First-principles data

SnS2 (Fd-3m), +2.25% biaxial strain in the (001) plane
functional: HSE06@PBE
calculated lowest direct band-gap energy E_dir: 1.939 eV
experiment: unstrained SnS2 (CdI2 type, P-3m1): smallest direct gap = 2.88 eV (single crystal, forbidden direct transitions, optical absorption)

hexagonal CdAu2Pt2Ge (No. 187)
functional: GGA-PBEsol
density of states within about 0.2 eV of the Fermi energy: 0.402 states/eV per atom

hexagonal ordered CdSe0.5Te0.5 (No. 187)
functional: GGA-PBE
density of states within about 0.2 eV of the Fermi energy: 0.153 states/eV per atom
⟨vF⟩: 3.736 10⁵ m/s

monoclinic ordered Sc0.5In0.5N (No. 6)
functional: mBJ
calculated bandgap: 2.47 eV

monoclinic Ti2NiFe3O8 (No. 15)
functional: r²SCAN
largest local spin magnetic moment μ_spin: 3.640 μ_B

trigonal ordered Ga0.5Al0.5P (No. 156), -0.75% uniaxial strain along [11-20]
functional: GGA-PBE
remark: without LO-TO splitting
maximum zone-center phonon frequency (no LO-TO splitting): 437 cm-1

wurtzite ZnS (P63mc)
functional: r²SCAN
calculated bandgap: 2.79 eV
experiment: band gap = 3.91 eV (2H, 2 K, gap at Gamma)

trigonal MgGeN2 (No. 156)
functional: RPBE
elastic modulus C44: 51.42 GPa

NaCs3H4 (Pmmm)
functional: r²SCAN
me*: 0.49 m_e

monoclinic Au2Pt3Ag (No. 5), +0.8% biaxial strain in the (001) plane
functional: optB88-vdW
calculated bandgap: 0.00 eV

KScZr2O6 (Amm2)
functional: r2SCAN+D3(BJ)
directional harmonic mean hole mass ⟨1/mh*⟩⁻¹: 1.804 m_e

monoclinic PtNbS4 (No. 10), at 1 GPa
functional: PBE+D3(BJ)
cell length a: 5.341 Å
lattice parameter b: 3.482 Å
unit-cell parameter c: 5.918 Å
mass density: 6.281 g cm⁻³
average nearest-neighbor distance ⟨dNN⟩: 2.419 Å